DFT results

A defect pair of the C self-interstitial and O at an interstitial site (Cᵢ–Oᵢ) in 4H-SiC (#186) (4H polytype, charge +1, spin 1/2, about Cs symmetry, nucleus: C with 2 C at 1.44 to 1.48 Å and 1 Si at 1.72 Å, part of the defect and with the most spin) was studied in PBEsol on HSE06 geometries, where its isotropic HFCC for ¹³C equals 31.9 MHz, its dipolar ¹³C hyperfine coupling constant T (A∥ = a_iso + 2T) equals 43.5 MHz and its spin-up minus spin-down electron count in the atom's Voronoi cell equals 0.429 electrons.